formula & system & functional & remark & result \\
\hline
amorphous In-Zn oxide (In:Zn = 1:1) & O atom (bonded to 2 In and 2 Zn at 1.96 to 2.24 Å), defect-free, quenched sample 7 & r²SCAN & such values missed their lab check; a learned potential made the glass & ¹⁷O quadrupole coupling C_Q (eQV_zz/h) -2.82 MHz; electric field gradient asymmetry parameter 0.57 \\
amorphous In-Ga oxide (In:Ga = 1:5) & O atom (bonded to 1 In and 2 Ga at 1.82 to 2.13 Å) (the 2nd highest in coupling of 3 such), defect-free, quenched sample 8 & r²SCAN & such values missed their lab check; a learned potential made the glass & ¹⁷O quadrupole coupling C_Q (eQV_zz/h) 4.93 MHz; electric field gradient asymmetry parameter 0.29 \\
a-In-Zn-O (cation ratio In:Zn = 2:1) & O atom (bonded to 2 In and 1 Zn at 2.03 to 2.11 Å), defect-free, quenched sample 3 & HSE06 on r²SCAN geometries & such values missed their lab check; a learned potential made the glass & ¹⁷O quadrupole coupling C_Q (eQV_zz/h) 5.53 MHz \\
amorphous In-Ga oxide (In:Ga = 1:2) & O atom (bonded to 1 In and 3 Ga; 2.82 Å from the defect) at an O vacancy (charge 0; the missing O was bonded to 2 In and 2 Ga; nearest metals In at 1.8 Å, Ga at 2.1 Å, Ga at 2.1 Å, In at 2.6 Å and Ga at 3.3 Å) & r²SCAN & such values missed their lab check; a learned potential made the glass & ¹⁷O quadrupole coupling C_Q (eQV_zz/h) -3.63 MHz; electric field gradient asymmetry parameter 0.58 \\
a-In-Zn-O (cation ratio In:Zn = 5:1) & O atom (bonded to 3 In and 1 Zn; 2.63 Å from the defect) at an O vacancy holding two H (charge +2; as one H on metal and a hydroxyl; the missing O was bonded to 2 In and 1 Zn; nearest metals Zn at 1.9 Å, In at 2.3 Å, In at 2.5 Å, Zn at 2.7 Å and In at 3.4 Å) & HSE06 on r²SCAN geometries & such values missed their lab check; a learned potential made the glass & ¹⁷O quadrupole coupling C_Q (eQV_zz/h) 0.99 MHz \\
a-In-Zn-O (cation ratio In:Zn = 1:2) & O atom (bonded to 1 In and 2 Zn; to 2 In and 2 Zn without the defect; 1.78 Å from the defect) at an O vacancy holding two H (charge +2; as one H on metal and a hydroxyl; the missing O was bonded to 2 In and 1 Zn; nearest metals Zn at 1.9 Å, In at 2.0 Å, In at 2.0 Å, In at 3.2 Å and Zn at 3.9 Å) & LAK on r²SCAN geometries & such values missed their lab check; a learned potential made the glass & ¹⁷O quadrupole coupling C_Q (eQV_zz/h) 4.32 MHz \\
a-In-Ga-O (cation ratio In:Ga = 1:1) & O atom (of a hydroxyl; neighbours In at 2.18 Å (which has 4 O), In at 2.24 Å (6 O), Ga at 2.24 Å (5 O); H at 0.976 Å; 0.98 Å from the defect) at interstitial H (charge -1; as a hydroxyl; nearest metals In at 2.4 Å, Ga at 2.6 Å, In at 2.8 Å, Ga at 3.1 Å and Ga at 3.3 Å) & r²SCAN & such values missed their lab check; a learned potential made the glass; metals trap two of the electrons, and in HSE06 such forms are almost never as stable as charge +1 & ¹⁷O quadrupole coupling C_Q (eQV_zz/h) -5.65 MHz; electric field gradient asymmetry parameter 0.54 \\
amorphous In-Ga-Zn oxide (In:Ga:Zn = 3:2:1) & O atom (bonded to 2 In, 1 Ga and 1 Zn; to 2 In and 1 Ga without the defect; 3.28 Å from the defect) at an O vacancy (charge 0; the missing O was bonded to 2 In, 1 Ga and 1 Zn; nearest metals Zn at 1.5 Å, Ga at 1.7 Å, In at 2.2 Å, In at 2.7 Å and In at 3.2 Å) & LAK on r²SCAN geometries & such values missed their lab check; a learned potential made the glass & ¹⁷O quadrupole coupling C_Q (eQV_zz/h) 3.48 MHz \\
amorphous In-Ga-Zn oxide (In:Ga:Zn = 1:4:1) & O atom (bonded to 3 Ga and 1 Zn; 2.48 Å from the defect) at an O vacancy holding one H (charge +1; as H on metal; the missing O was bonded to 1 In, 1 Ga and 1 Zn; nearest metals Ga at 1.9 Å, In at 2.2 Å, Zn at 2.2 Å, Ga at 3.4 Å and Ga at 3.6 Å) & LAK on r²SCAN geometries & such values missed their lab check; a learned potential made the glass & ¹⁷O quadrupole coupling C_Q (eQV_zz/h) -1.99 MHz \\
a-Ga-Zn-O (cation ratio Ga:Zn = 5:1) & O atom (bonded to 2 Ga and 1 Zn; 3.04 Å from the defect) at an O vacancy with one H 2.9 Å away (charge -1; as H on metal; the missing O was bonded to 3 Ga; the metals nearest to the vacant site are Ga at 1.6 Å, Ga at 1.6 Å, Ga at 2.1 Å, Ga at 3.4 Å and Ga at 3.4 Å) & HSE06 on r²SCAN geometries & such values missed their lab check; a learned potential made the glass; metals trap two of the electrons & ¹⁷O quadrupole coupling C_Q (eQV_zz/h) 4.51 MHz \\
a-InGaZnO (In:Ga:Zn = 2:1:3) & O atom (bonded to 1 In, 1 Ga and 2 Zn at 1.91 to 2.17 Å), defect-free, quenched sample 3 & HSE06 on r²SCAN geometries & such values missed their lab check; a learned potential made the glass; the sign means little, as η is near 1 & ¹⁷O quadrupole coupling C_Q (eQV_zz/h) -2.66 MHz \\
amorphous In-Ga-Zn oxide (In:Ga:Zn = 2:3:1) & O atom (bonded to 1 Ga and 2 Zn; 3.25 Å from the defect) at an O vacancy holding two H (charge +2; as one H on metal and a hydroxyl; the missing O was bonded to 1 In and 2 Ga; nearest metals Ga at 1.9 Å, In at 1.9 Å, Ga at 3.1 Å, Ga at 3.2 Å and Ga at 3.6 Å) & LAK on r²SCAN geometries & such values missed their lab check; a learned potential made the glass; includes a lasting rearrangement of the glass & ¹⁷O quadrupole coupling C_Q (eQV_zz/h) 3.61 MHz \\
amorphous In2O3 & O atom (bonded to 3 In; 3.08 Å from the defect) at two interstitial H from a split H2 (charge 0; as one H on metal and a hydroxyl; the metals nearest to either H are In at 1.7 Å, In at 2.7 Å, In at 2.8 Å, In at 2.9 Å and In at 3.2 Å) & r²SCAN & such values missed their lab check; a learned potential made the glass; includes a lasting rearrangement of the glass & ¹⁷O quadrupole coupling C_Q (eQV_zz/h) 5.79 MHz; electric field gradient asymmetry parameter 0.45 \\
a-InGaZnO (In:Ga:Zn = 1:3:2) & O atom (bonded to 1 In, 1 Ga and 2 Zn; 2.88 Å from the defect) at interstitial H (charge +1; as a hydroxyl; nearest metals Ga at 2.3 Å, Ga at 2.4 Å, Zn at 2.5 Å, Zn at 2.9 Å and Ga at 3.1 Å) & r²SCAN & such values missed their lab check; a learned potential made the glass; includes a lasting rearrangement of the glass & ¹⁷O quadrupole coupling C_Q (eQV_zz/h) -1.45 MHz; electric field gradient asymmetry parameter 0.37 \\
amorphous Ga-Zn oxide (Ga:Zn = 1:1) & O atom (bonded to 3 Ga at 1.87 to 1.94 Å), defect-free, quenched sample 4 & HSE06 on r²SCAN geometries & such values missed their lab check; a learned potential made the glass & ¹⁷O quadrupole coupling C_Q (eQV_zz/h) 5.46 MHz \\
a-Ga-Zn-O (cation ratio Ga:Zn = 1:2) & O atom (bonded to 3 Ga; 2.96 Å from the defect) at an O vacancy with one H 3.8 Å away (charge -1; as H on metal; the missing O was bonded to 2 Ga and 1 Zn; the metals nearest to the vacant site are Zn at 1.7 Å, Ga at 1.8 Å, Zn at 2.1 Å, Zn at 2.4 Å and Zn at 2.8 Å) & HSE06 on r²SCAN geometries & such values missed their lab check; a learned potential made the glass; metals trap two of the electrons, and in HSE06 such forms are almost never as stable as charge +1 & ¹⁷O quadrupole coupling C_Q (eQV_zz/h) 6.20 MHz \\
amorphous In-Ga-Zn oxide (In:Ga:Zn = 1:3:6) & O atom (bonded to 1 In, 1 Ga and 1 Zn; 2.54 Å from the defect) at interstitial H (charge -1; as H on metal; nearest metals Zn at 1.6 Å, In at 2.2 Å, Zn at 2.6 Å, Ga at 2.7 Å and Ga at 3.1 Å) & LAK on r²SCAN geometries & such values missed their lab check; a learned potential made the glass; usually not the lowest form at this charge; includes a lasting rearrangement of the glass & ¹⁷O quadrupole coupling C_Q (eQV_zz/h) 5.11 MHz \\
amorphous Ga$_2$O$_3$ (a-Ga$_2$O$_3$) & O atom (bonded to 3 Ga; 3.22 Å from the defect) at an O vacancy (charge +2; the missing O was bonded to 4 Ga; nearest metals Ga at 2.1 Å, Ga at 2.2 Å, Ga at 2.3 Å, Ga at 2.5 Å and Ga at 3.4 Å) & HSE06 on r²SCAN geometries & such values missed their lab check; a learned potential made the glass & ¹⁷O quadrupole coupling C_Q (eQV_zz/h) 5.83 MHz \\
a-Ga-Zn-O (cation ratio Ga:Zn = 2:1) & O atom (bonded to 2 Ga and 1 Zn; 2.56 Å from the defect) at an O vacancy (charge +2; the missing O was bonded to 3 Ga; nearest metals Ga at 2.1 Å, Ga at 2.1 Å, Ga at 2.6 Å, Ga at 2.8 Å and Zn at 2.9 Å) & HSE06 on r²SCAN geometries & such values missed their lab check; a learned potential made the glass & ¹⁷O quadrupole coupling C_Q (eQV_zz/h) 4.92 MHz \\
a-InGaZnO (In:Ga:Zn = 5:1:6) & O atom (bonded to 3 In and 1 Zn; 3.97 Å from the defect) at interstitial H (charge -1; as H on metal; nearest metals Zn at 1.6 Å, Zn at 1.7 Å, In at 3.1 Å, In at 3.4 Å and Zn at 3.4 Å) & r²SCAN & such values missed their lab check; a learned potential made the glass; usually not the lowest form at this charge; includes a lasting rearrangement of the glass & ¹⁷O quadrupole coupling C_Q (eQV_zz/h) 3.68 MHz; electric field gradient asymmetry parameter 0.60 \\
a-InGaZnO (In:Ga:Zn = 3:1:1) & O atom (bonded to 4 In; 3.57 Å from the defect) at an O vacancy with one H 2.8 Å away (charge -1; as H on metal; the missing O was bonded to 3 In and 1 Ga; the metals nearest to the vacant site are Ga at 1.4 Å, In at 2.0 Å, In at 2.5 Å, In at 3.6 Å and Ga at 3.9 Å) & LAK on r²SCAN geometries & such values missed their lab check; a learned potential made the glass; metals trap two of the electrons, and in HSE06 such forms are almost never as stable as charge +1 & ¹⁷O quadrupole coupling C_Q (eQV_zz/h) -2.14 MHz \\
a-In-Ga-O (cation ratio In:Ga = 3:1) & O atom (bonded to 2 In and 1 Ga; 2.98 Å from the defect) at an O vacancy (charge +2; the missing O was bonded to 3 In; nearest metals In at 2.4 Å, In at 2.6 Å, In at 2.8 Å, In at 2.8 Å and Ga at 2.9 Å) & LAK on r²SCAN geometries & such values missed their lab check; a learned potential made the glass & ¹⁷O quadrupole coupling C_Q (eQV_zz/h) 4.00 MHz \\
a-InGaZnO (In:Ga:Zn = 10:1:1) & O atom (bonded to 3 In at 2.05 to 2.11 Å), defect-free, quenched sample 5 & HSE06 on r²SCAN geometries & such values missed their lab check; a learned potential made the glass & ¹⁷O quadrupole coupling C_Q (eQV_zz/h) 4.92 MHz \\
amorphous In-Ga-Zn oxide (In:Ga:Zn = 5:1:3) & O atom (bonded to 4 In at 2.11 to 2.21 Å), defect-free, quenched sample 5 & HSE06 on r²SCAN geometries & such values missed their lab check; a learned potential made the glass & ¹⁷O quadrupole coupling C_Q (eQV_zz/h) 2.40 MHz \\